Simulation summary

Formula & System & Method & Remark & E_HOMO of the slab's top half (vs. vacuum level) [eV] & LUMO energy of the top half of the slab with respect to the vacuum level [eV] \\
\hline
α-quartz SiO2(10-10) with 7.6 vicinal silanols per nm², after replacing 7.6 OH per nm² by Cl & 1.31 nm^2 surface supercell & r2SCAN+rVV10 & - & -8.25 & -1.43 \\
rearranged hydroxyl-terminated (OH) hexagonal La2O3(0001) slab in which Br atoms replace 5.0 OH groups per nm² & 1.20 nm^2 surface supercell & HSE06//r2SCAN+rVV10 & a rebuilt layer, which a real surface needn't reach & -7.58 & -2.51 \\